Simulation summary

compound, space group, system, theory, remark, formation energy E_f [eV]
Ga3PO7, R3m, "neutral missing Ga atom, 33-atom supercell, referenced to the pure elements", SevenNet-l3i5 (machine-learned potential), -, 9.52
Au, -, "neutral interstitial H, 27-atom supercell, referenced to the pure elements", PBE+D3, doubtful: it includes the strain energy of another functional's geometry, 0.78
Si2SnGe, Pmm2, "neutral Ge-on-Sn antisite defect (site 2 of 2), 24-atom supercell, referenced to the pure elements", DFT (LDA), doubtful: it includes the strain energy of another functional's geometry, -0.09
TiNbSi4, Amm2, "neutral missing Nb atom, 30-atom supercell, referenced to the pure elements", vdW-DF-cx, doubtful: it includes the strain energy of another functional's geometry, 1.91
Zr3CN, R-3, "neutral O interstitial, 30-atom cell, from the pure elements", DFT (PBEsol), -, -5.86
InGaS2, R3m, "neutral interstitial O, 28-atom supercell, referenced to the pure elements", PBE+D3(BJ), -, -0.54
HfZrO4, Pmmn, "neutral Hf-on-Zr antisite defect, 48-atom supercell, referenced to the pure elements", DFT (r2SCAN), -, -0.10
MgCdSn2O6, R3, "neutral Cd-on-Mg antisite, 40-atom cell, from the pure elements", revTPSS, doubtful: it includes the strain energy of another functional's geometry, 3.92